At the r²SCAN level, InTi4C2S (space group P-6m2) shows a formation energy from the elements of -1.15 eV/atom. At the optB86b-vdW level, Sn2AuCa3 (space group P4/mmm) (remark: doubtful: it includes the strain energy of another functional's geometry) shows a formation energy from the elements of -0.75 eV/atom. At the DFT-LDA level, PN2Br5 (space group P1) (remark: doubtful: it includes the strain energy of another functional's geometry) shows a formation energy from the elements of -0.45 eV/atom. According to DFT-LDA, Al2GaBN4 (space group Pm) has a formation energy from the elements of -1.27 eV/atom. According to HSE, Al4NiPdY2 (space group Amm2) (remark: doubtful: it includes the strain energy of another functional's geometry) has a formation energy from the elements of -0.82 eV/atom. At the GGA-PBEsol level, ordered ZnSe0.125Te0.875 (space group P3m1) shows a formation energy from the elements of -0.42 eV/atom. At the HSE level, InGa3N4 (space group Pmm2) (remark: doubtful: it includes the strain energy of another functional's geometry) shows a formation energy from the elements of -0.40 eV/atom. At the DFT-LDA level, TiKF5 (space group Immm) shows a formation energy from the elements of -3.59 eV/atom. According to PET-MAD-S 1.6 (machine-learned potential), NbWV2Si4 (space group Pmm2) (remark: doubtful: it relaxed to a cell whose proportions differ from the given one's by over 8%) has a formation energy from the elements of -0.21 eV/atom. According to WC, AlCuZn (space group Ama2) (remark: doubtful: it includes the strain energy of another functional's geometry) has a formation energy from the elements of -0.12 eV/atom. At the r²SCAN level, SrBi2S4 (space group Cmcm) shows a formation energy from the elements of -1.03 eV/atom. According to GGA-PBEsol, SnCu2CdTe3Se (space group Cm) has a formation energy from the elements of -0.20 eV/atom.